Computed values

When Ag2InTe3 (No. 9) is calculated with r2SCAN+rVV10, the net moment is 0.00 μB/atom.